DFT results

We ran r2SCAN on an O atom (neighbours Zn at 1.98 Å (which has 4 O), Zn at 2.11 Å (3 O), In at 2.13 Å (6 O), In at 2.16 Å (5 O); 2.82 Å from the defect) at an O vacancy (charge 0; the missing O was bonded to 2 In and 1 Zn; nearest metals Zn at 1.7 Å, In at 1.8 Å, In at 2.3 Å, Ga at 3.2 Å and Ga at 3.2 Å) in a-InGaZnO4 (cooling rate 270 K/ps) (remark: not checked against measurements; a learned potential made the glass; with the core hole its sign may differ) and found that its initial-state O 1s core-level shift (CLS) from the mean O binding energy in the defect-free film is -0.21 eV and its initial-state contribution to the O 1s binding energy shift, referenced to the same atom with no defect present is 0.33 eV.

When an O atom (bonded to 2 In and 1 Ga; 3.29 Å from the defect) at interstitial H (charge -1; as a hydroxyl; nearest metals Zn at 2.4 Å, Zn at 2.4 Å, Ga at 2.5 Å, Zn at 2.6 Å and Ga at 2.8 Å) in a-In–Ga–Zn–O with cation ratio In:Ga:Zn = 4:2:3 is calculated with r2SCAN (remark: not checked against measurements; a learned potential made the glass; it may ionize in a larger cell; metals trap two of the electrons, and in HSE06 such forms are almost never as stable as charge +1; without the cell's charged background, about 0.2 eV higher per unit of positive charge; with the core hole its sign may differ), the initial-state O 1s core-level shift (CLS) from the mean O binding energy in the defect-free film is 0.24 eV and the initial-state contribution to the O 1s binding energy shift, referenced to the same atom with no defect present is 0.12 eV.

When an O atom (bonded to 3 In and 1 Zn; 3.07 Å from the defect) at an O vacancy holding one H (charge +1; as H on metal; the missing O was bonded to 1 In and 2 Zn; nearest metals Zn at 1.8 Å, Zn at 1.9 Å, In at 2.8 Å, Zn at 2.8 Å and Zn at 3.3 Å) in a-In–Ga–Zn–O with cation ratio In:Ga:Zn = 1:1:2 is calculated with r2SCAN (remark: not checked against measurements; a learned potential made the glass; without the cell's charged background, about 0.2 eV higher per unit of positive charge; with the core hole its sign may differ), the initial-state O 1s core-level shift (CLS) from the mean O binding energy in the defect-free film is 0.23 eV and the initial-state contribution to the O 1s binding energy shift, referenced to the same atom with no defect present is 0.38 eV.